[vdW-DF-cx] In3Rh2Ti3 [P-62m], Hf incorporated on the Ti sublattice, 1-in-9 replacement (remark: doubtful: it includes the strain energy of another functional's geometry): substitution energy = -0.06 eV
[r²SCAN+rVV10] Pt3TiCa2Si4 [C222], Co incorporated on the Pt sublattice (4-fold site), 1-in-9 replacement: substitution energy = 2.17 eV
[PET-OMat-S (machine-learned potential)] Pt2CoW [I4/mmm], Zr incorporated on the W sublattice, 1-in-9 replacement: substitution energy = -2.38 eV
[PET-OMAD-S (machine-learned potential)] Ta4C2SbAs [P-6m2], Si incorporated on the As sublattice, 1-in-4 replacement: substitution energy = 0.41 eV